LDA gives SrCaI4 [P2/m] a volume of 38.8 Å³ per atom.
SevenNet-0 (machine-learned potential) gives Ba1 Ga1 Sn1 Zn2 [I4mm] (remark: doubtful: it relaxed to a cell whose proportions differ from the given one's by over 8%) a formation energy of -0.41 eV per atom.
r2SCAN predicts that Pb1 Si5 [C2/m] (+2.4% biaxial strain in the (001) plane, other dimensions held) has an energy relative to the unstrained cell of 15.18 meV/atom and a mean in-plane stress, positive in tension of 4.197 GPa.
PET-OMAD-S (machine-learned potential) gives Al1 Ir1 Y1 [P-62m] an elastic constant C44 of 52.54 GPa, a Poisson's ratio (Hill average) of 0.375, a longitudinal speed of sound in a polycrystal of 4.278 km/s, a transverse speed of sound in a polycrystal of 1.911 km/s and an elastic Debye temperature of 242.2 K.